DFT results

WC gives BaLaZn<sub>2</sub>Si<sub>2</sub> (P-3m1) a DOS near E<sub>F</sub> (about ±0.2 eV) of 0.616 states/eV per atom.
DFT-r2SCAN predicts that the (100) facet of Ag<sub>5</sub>Cu<sub>3</sub> (I4mm) (5.9 Å thick film) (remark: doubtful) has a DOS near E<sub>F</sub> (about ±0.2 eV) of 0.335 states/eV per atom.
DFT-HSE06 gives the (101) facet of Ti<sub>5</sub>Fe<sub>4</sub>Ga (P4/mmm) (8.6 Å thick film) a DOS near E<sub>F</sub> (about ±0.2 eV) of 0.369 states/eV per atom.
WC gives Sc<sub>2</sub>TiAs<sub>3</sub> (I4/mmm) a DOS near E<sub>F</sub> (about ±0.2 eV) of 0.439 states/eV per atom.
DFT-HSE06 predicts that MgZrPd<sub>2</sub> (P4/mmm) has a DOS near E<sub>F</sub> (about ±0.2 eV) of 0.550 states/eV per atom and a mean Fermi speed of 5.389 10⁵ m/s.
DFT-HSE06 gives the (0001) facet of Ta<sub>2</sub>MoCo<sub>9</sub> (P-3m1) (12.4 Å thick film) a DOS near E<sub>F</sub> (about ±0.2 eV) of 0.475 states/eV per atom.
DFT-r2SCAN gives the (110) facet of Fe<sub>4</sub>CoPd<sub>2</sub>Ni (P4mm) (5.6 Å thick film) a DOS near E<sub>F</sub> (about ±0.2 eV) of 0.628 states/eV per atom, a spin polarization P close to the Fermi level of -55.22 % and a highest spin moment of any atom of 3.379 μB.
WC gives the (010) facet of TiSiGe (Fdd2) (10.8 Å thick film) a DOS near E<sub>F</sub> (about ±0.2 eV) of 0.694 states/eV per atom.
GAM predicts that a (001) thin film of Fe<sub>5</sub>Ni<sub>6</sub>Ge (with a thickness of about 10 Å, orientation given in the ordered crystal's own axes) has a DOS near E<sub>F</sub> (about ±0.2 eV) of 0.836 states/eV per atom, a spin polarization P close to the Fermi level of -63.71 % and a highest spin moment of any atom of 3.132 μB.
DFT-HSE06 predicts that the (100) surface of Cu8Ge (I4/mmm) (11.4 Å film) (remark: doubtful) has a DOS near E<sub>F</sub> (about ±0.2 eV) of 0.226 states/eV per atom.
HSEsol gives the (11-20) facet of Co<sub>6</sub>PdNi (P3m1) (5.0 Å thick film) (remark: doubtful: the run may have ended in a false, metastable or unconverged electronic or spin state) a DOS near E<sub>F</sub> (about ±0.2 eV) of 0.188 states/eV per atom, a spin polarization P close to the Fermi level of 18.92 % and a highest spin moment of any atom of 2.241 μB.
r2SCAN+D3(BJ) predicts that the (110) facet of ZrRhCuIn (F-43m) (4.5 Å thick film) has a DOS near E<sub>F</sub> (about ±0.2 eV) of 1.143 states/eV per atom.
r2SCAN+rVV10 gives the (100) facet of CaNi<sub>2</sub>P<sub>4</sub> (Fddd) (5.1 Å thick film) a DOS near E<sub>F</sub> (about ±0.2 eV) of 0.507 states/eV per atom.
r2SCAN+SOC gives the (110) facet of Zr<sub>2</sub>TiNbN<sub>4</sub> (P4mm) (4.4 Å thick film) a DOS near E<sub>F</sub> (about ±0.2 eV) of 0.572 states/eV per atom.
HSE12 predicts that TaNbMo<sub>2</sub> (Cmm2) has a DOS near E<sub>F</sub> (about ±0.2 eV) of 0.556 states/eV per atom and a mean Fermi speed of 6.982 10⁵ m/s.
DFT-r2SCAN predicts that the (100) facet of BaAu<sub>2</sub>Sn<sub>2</sub> (P4/nmm) (4.8 Å thick film) (remark: doubtful) has a DOS near E<sub>F</sub> (about ±0.2 eV) of 0.475 states/eV per atom.
DFT-r2SCAN predicts that the (010) facet of Ag<sub>3</sub>Al<sub>5</sub> (Cm) (7.3 Å thick film) has a DOS near E<sub>F</sub> (about ±0.2 eV) of 0.375 states/eV per atom.
DFT-HSE06 predicts that the (110) facet of V<sub>8</sub>Ir (I4/mmm) (18.8 Å thick film) has a DOS near E<sub>F</sub> (about ±0.2 eV) of 0.787 states/eV per atom.
DFT-HSE06 predicts that the (110) surface of Nb5Pd4As4 (I4/m) (14.8 Å film) has a DOS near E<sub>F</sub> (about ±0.2 eV) of 0.342 states/eV per atom.
DFT-r2SCAN predicts that the (0001) surface of Pt3Sn (P63/mmc) (9.2 Å film) has a DOS near E<sub>F</sub> (about ±0.2 eV) of 0.640 states/eV per atom.
vdW-DF2 predicts that the (010) facet of NiCu<sub>2</sub>Sn<sub>4</sub> (C2/m) (8.2 Å thick film) (remark: doubtful) has a DOS near E<sub>F</sub> (about ±0.2 eV) of 0.499 states/eV per atom.
DFT-PBEsol predicts that the (110) surface of LaYAl2 (P4/mmm) (5.2 Å film) has a DOS near E<sub>F</sub> (about ±0.2 eV) of 0.760 states/eV per atom.
DFT-r2SCAN gives a nanosheet of TaWMoSe<sub>6</sub> (Cm) (layer count 1) a DOS near E<sub>F</sub> (about ±0.2 eV) of 0.439 states/eV per atom.
r2SCAN+SOC predicts that the (100) surface of TiTaSb (I4/mmm) (8.0 Å film) has a DOS near E<sub>F</sub> (about ±0.2 eV) of 0.793 states/eV per atom.